Computed values

Task: estimate the DFT-HSE06 result for Au₆Cs₄S₅ (No. 157).
Answer: calculated VBM–CBM gap 3.1 eV

Q: What does r2SCAN+rVV10 give for NaPt (P63/mmc)?
A: The calculated VBM–CBM gap is 0.0 eV.

Task: estimate the DFT-r2SCAN result for InPt₂ZrSc (No. 136).
Answer: calculated VBM–CBM gap 0.0 eV

Q: What does DFT-HSE06 give for Au₂Cu₃O₆ (No. 5)?
A: The calculated VBM–CBM gap is 0.9 eV.

Task: estimate the G0W0 with spin-orbit coupling result for AlBaBO₄ (No. 14).
Answer: calculated VBM–CBM gap 7.5 eV

Task: estimate the DFT-r2SCAN result for BeB₂ (No. 216).
Answer: calculated VBM–CBM gap 1.0 eV

Q: What does DFT-HSE06 give for Sb4Si3S12 (P23)?
A: The calculated VBM–CBM gap is 1.5 eV.